First-principles data

Formula, System, Functional, Shortest nonbonded distance from adsorbate H to surface Si [Å], Largest change in Si-H bond length on adsorption [Å]
SiH3(NMe2) adsorbed on α-quartz SiO2(0001) with 9.7 F per nm², "not dissociated, surface concentration 0.70E14 cm-2", r2SCAN+rVV10, 3.10, 0.015